Formula  System  Method  Remark  Result
CH3CHI adsorbed on Ru(0001) already carrying 11.8 F adatoms per square nanometre  surface cell area 1.02 nm²  rev-vdW-DF2  -  sum of net atomic Bader charges over the adsorbate 0.39 e; change in work function due to adsorption -1.05 eV; maximum harmonic vibrational wavenumber of the adsorbate 3051 cm⁻¹
H adatom on Al/Rh-terminated RhAl(110) pre-dosed with CH3 at 7.9 nm⁻²  surface cell area 1.01 nm²  rev-vdW-DF2  -  sum of net atomic Bader charges over the adsorbate -0.36 e; change in work function due to adsorption -0.15 eV; maximum harmonic vibrational wavenumber of the adsorbate 1226 cm⁻¹
SiH2Cl/CO-covered tetragonal WSi2(112) (Si-terminated, 9.6 CO/nm²)  surface cell area 1.24 nm²  rev-vdW-DF2  the surface itself rearranges; the layer rearranges into a lower form than its reference; the layer has a lower arrangement that the search missed; the search may have missed a lower arrangement of the layer; may include a further rebuilding of the surface; the layer is metastable  sum of net atomic Bader charges over the adsorbate 0.12 e; change in work function due to adsorption 0.24 eV; maximum harmonic vibrational wavenumber of the adsorbate 2202 cm⁻¹
HfNI3 on Hf/N-terminated HfN(100)  -  rev-vdW-DF2  -  sum of net atomic Bader charges over the adsorbate -1.35 e; adsorption-induced work function change at a coverage of one adsorbate per 1.03 nm² 1.25 eV; maximum harmonic vibrational wavenumber of the adsorbate 750 cm⁻¹
OH adsorbate on Si-terminated NiSi2(111) bearing 10.4 O atoms nm⁻²  surface cell area 1.15 nm²  rev-vdW-DF2  the surface itself rearranges; the layer rearranges into a lower form than its reference; may include a further rebuilding of the surface  sum of net atomic Bader charges over the adsorbate -0.75 e; change in work function due to adsorption 0.02 eV; maximum harmonic vibrational wavenumber of the adsorbate 3482 cm⁻¹
Me2NH on bare Ag(111)  0.87 intact molecules per nm²  r²SCAN+rVV10  -  adsorbate charge state from Bader charge analysis (net charge, electron gain negative) 0.06 e; adsorbate-induced work function change -0.76 eV
MoI4 adsorbed on Si-terminated tetragonal MoSi2(112) precovered with 19.4 Mo per nm²  1.24 nm² cell  rev-vdW-DF2  the surface itself rearranges; the layer rearranges into a lower form than its reference; an adsorbed state may be short-lived; it may split as it lands  sum of net atomic Bader charges over the adsorbate -1.24 e; change in work function due to adsorption 0.02 eV; maximum harmonic vibrational wavenumber of the adsorbate 173 cm⁻¹
SiH3(NMe2) adsorbed on fluorinated anatase TiO2(001), with 4.7 terminal F per nm²  coverage 0.78 per nm², intact  r²SCAN+rVV10  the real surface's reconstruction is left out  adsorbate charge state from Bader charge analysis (net charge, electron gain negative) 0.39 e; vacuum level shift upon adsorption -0.71 eV
NiCl2 on Al/Ni-terminated NiAl(110) with 7.5 preadsorbed Cl atoms/nm²  surface cell area 0.94 nm²  rev-vdW-DF2  an adsorbed state may be short-lived  sum of net atomic Bader charges over the adsorbate -1.05 e; change in work function due to adsorption 0.45 eV; maximum harmonic vibrational wavenumber of the adsorbate 407 cm⁻¹
Zn(C2H5)2 adsorbed on Mo(110) precovered with 2.3 (Cp) per nm²  1.75 nm² cell  rev-vdW-DF2  -  sum of net atomic Bader charges over the adsorbate -0.49 e; change in work function due to adsorption 0.27 eV; maximum harmonic vibrational wavenumber of the adsorbate 2985 cm⁻¹
dicobalt hexacarbonyl tert-butylacetylene adsorbed on GaN(0001), with NH2 on three in four of the top Ga atoms and NH3 on the rest  coverage 0.95 per nm², intact  r²SCAN+rVV10  the slab has an unscreened polarization field  adsorbate charge state from Bader charge analysis (net charge, electron gain negative) -0.06 e; vacuum level shift upon adsorption 0.34 eV
SiMe3Cl adsorbed on Si(111), with one F on each top Si atom  0.87 intact molecules per nm²  r²SCAN+rVV10  an idealized termination  adsorbate charge state from Bader charge analysis (net charge, electron gain negative) 0.03 e; vacuum level shift upon adsorption -0.36 eV
SiH3Cl_ad on the NiSi(111) facet terminated by both Ni and Si in the presence of 7.8 preadsorbed nickel atoms per nm²  surface cell area 1.16 nm²  rev-vdW-DF2  an adsorbed state may be short-lived; it may split as it lands  sum of net atomic Bader charges over the adsorbate -0.15 e; change in work function due to adsorption -0.03 eV; maximum harmonic vibrational wavenumber of the adsorbate 2147 cm⁻¹
SiF4* on CsCl-structured RuSi(110), Ru/Si-terminated, precovered with 14.4 Si nm⁻²  surface cell area 0.97 nm²  rev-vdW-DF2  -  sum of net atomic Bader charges over the adsorbate -0.05 e; change in work function due to adsorption 0.03 eV; maximum harmonic vibrational wavenumber of the adsorbate 980 cm⁻¹
Al(CH3)3 adsorbate on the IrAl(110) slab with mixed Al–Ir termination and a pre-existing adlayer of 7.8 CH3 units per nm²  surface cell area 1.02 nm²  rev-vdW-DF2  an adsorbed state may be short-lived  sum of net atomic Bader charges over the adsorbate -0.01 e; change in work function due to adsorption 0.25 eV; maximum harmonic vibrational wavenumber of the adsorbate 3002 cm⁻¹
HCN adsorbate on Si-terminated Mo3Si(110) bearing 11.8 N atoms nm⁻²  surface cell area 1.35 nm²  rev-vdW-DF2  the surface itself rearranges; the layer rearranges into a higher form than its reference, and a lower one may exist; the layer has a lower arrangement that the search missed; may include a further rebuilding of the surface  sum of net atomic Bader charges over the adsorbate -1.74 e; change in work function due to adsorption -0.09 eV; maximum harmonic vibrational wavenumber of the adsorbate 3028 cm⁻¹
N(CH3)2 adsorbed on the ZrAl3(110) surface, D0₂₃ structure, Al-terminated  -  rev-vdW-DF2  -  sum of net atomic Bader charges over the adsorbate -0.92 e; adsorption-induced work function change at a coverage of one adsorbate per 1.47 nm² -0.36 eV; maximum harmonic vibrational wavenumber of the adsorbate 3002 cm⁻¹
SiH3 at Ni-terminated Ni2Si(100) (δ phase, b < a < c axis convention) precovered by 2.9 PF3 per nm²  surface cell area 1.05 nm²  rev-vdW-DF2  the layer rearranges into a higher form than its reference, and a lower one may exist  sum of net atomic Bader charges over the adsorbate 0.16 e; change in work function due to adsorption -0.10 eV; maximum harmonic vibrational wavenumber of the adsorbate 2160 cm⁻¹
COOH adsorbed on CO-precovered Rh(211) with 5.6 CO per nm²  surface cell area 1.07 nm²  rev-vdW-DF2  -  sum of net atomic Bader charges over the adsorbate -0.17 e; change in work function due to adsorption -0.04 eV; maximum harmonic vibrational wavenumber of the adsorbate 3529 cm⁻¹
Si2Cl6/PtSi(011) (b < a < c setting, Si-terminated) with 15.8 Si/nm² preadsorbed  surface cell area 1.58 nm²  rev-vdW-DF2  the search may have missed a lower arrangement of the layer  sum of net atomic Bader charges over the adsorbate -0.09 e; change in work function due to adsorption -0.04 eV; maximum harmonic vibrational wavenumber of the adsorbate 578 cm⁻¹
Si2H6 adsorbed at the bare (110) facet of GaAs  0.74 intact molecules per nm²  r²SCAN+rVV10  some Bader basins are ill defined  adsorbate charge state from Bader charge analysis (net charge, electron gain negative) 0.00 e
SiCl2SiCl3 on the Si/Ti-terminated C54 TiSi2(131) surface (a < b < c setting)  -  rev-vdW-DF2  some starts fell apart, so it may be short-lived  sum of net atomic Bader charges over the adsorbate -0.82 e; adsorption-induced work function change at a coverage of one adsorbate per 1.11 nm² 0.59 eV; maximum harmonic vibrational wavenumber of the adsorbate 548 cm⁻¹
Al(CH3CH(CH2)CH3)3 adsorbed on Al/Sc-terminated Al3Sc(111) precovered with 2.5 (Cp) per nm²  surface cell area 2.03 nm²  rev-vdW-DF2  -  sum of net atomic Bader charges over the adsorbate -0.11 e; change in work function due to adsorption -0.08 eV; maximum harmonic vibrational wavenumber of the adsorbate 3000 cm⁻¹
OH adsorbed on a (211) iridium surface already carrying 1.6 acetylacetonate groups per square nanometer  1.82 nm² cell, acac: acetylacetonate  rev-vdW-DF2  the layer has a lower arrangement that the search missed; the search may have missed a lower arrangement of the layer  sum of net atomic Bader charges over the adsorbate -0.42 e; change in work function due to adsorption -0.02 eV; maximum harmonic vibrational wavenumber of the adsorbate 3581 cm⁻¹
NO on the (111) face of fluorinated bixbyite Y2O3 with 3.1 bridging F/nm²  0.52 intact molecules per nm²  r²SCAN+rVV10  -  adsorbate charge state from Bader charge analysis (net charge, electron gain negative) -0.15 e; vacuum level shift upon adsorption 0.03 eV; absolute Hirshfeld spin moment of the adsorbate 0.94 μ_B
InMe3 adsorbed on TiN(111), with a full layer of F in the places of the next N  coverage 1.08 per nm², intact  r²SCAN+rVV10  an idealized termination  adsorbate charge state from Bader charge analysis (net charge, electron gain negative) 0.03 e; adsorbate-induced work function change 0.20 eV
pyridine adsorbed on hydroxylated monoclinic ZrO2(001), with 7.5 bridging OH per nm²  0.93 intact molecules per nm²  r²SCAN+rVV10  -  adsorbate charge state from Bader charge analysis (net charge, electron gain negative) 0.06 e; vacuum level shift upon adsorption -1.11 eV
Co(EtCp)2 adsorbed on Si-terminated CoSi2(111) precovered with 5.4 Cl per nm²  surface cell area 1.49 nm²  rev-vdW-DF2  includes a transfer of charge that depends on the cell, and is probably overstated  sum of net atomic Bader charges over the adsorbate 0.70 e; change in work function due to adsorption -1.34 eV; maximum harmonic vibrational wavenumber of the adsorbate 3154 cm⁻¹
Ti(CH3NCH2)(N(CH3)2)2Cp adsorbed on Si-terminated TiSi(210) (axes b < c < a)  -  rev-vdW-DF2  some starts fell apart, so it may be short-lived  sum of net atomic Bader charges over the adsorbate -0.53 e; adsorption-induced work function change at a coverage of one adsorbate per 1.95 nm² -0.91 eV
aniline adsorbed on bare WC(0001), ending in W  coverage 1.14 per nm², intact  r²SCAN+rVV10  -  adsorbate charge state from Bader charge analysis (net charge, electron gain negative) -1.00 e; adsorbate-induced work function change -1.62 eV
Zr(NMe2)4 adsorbed on fluorinated rutile SnO2(110), with 4.7 terminal F and 4.7 bridging F per nm²  0.78 intact molecules per nm²  r²SCAN+rVV10  a lower structure may have been missed; at best metastable, as a reacted form is lower in r2SCAN+rVV10  adsorbate charge state from Bader charge analysis (net charge, electron gain negative) 1.75 e; vacuum level shift upon adsorption -4.24 eV; absolute Hirshfeld spin moment of the adsorbate 1.99 μ_B
pyridine adsorbed on bare α-Al2O3(1-102)  0.82 intact molecules per nm²  r²SCAN+rVV10  -  adsorbate charge state from Bader charge analysis (net charge, electron gain negative) 0.01 e; vacuum level shift upon adsorption -1.14 eV